Simulation summary

Task: estimate the rev-vdW-DF2//r²SCAN+rVV10 result for the reaction O-SiH3* + iPrOH → O-SiH2(OiPr)* + H2 (co-reactant's ligand exchange; following O-H* + SiH3(NiPr2) → O-SiH3* + HNiPr2; the grafted Si is bonded to one O of the surface) on (101)-oriented alpha-cristobalite SiO2 with a silanol number of 4.9 OH/nm2 (all single silanols) (slab area 1.63 nm² per cell) (remark: not checked against measurements).
Answer: adsorption energy prior to reaction (negative values indicate binding) -0.86 eV, reaction energy from separated reactants to separated products -1.39 eV, energy of the adsorbed products relative to the separated reactants, prior to desorption -1.45 eV and desorption energy of the gas-phase product 0.06 eV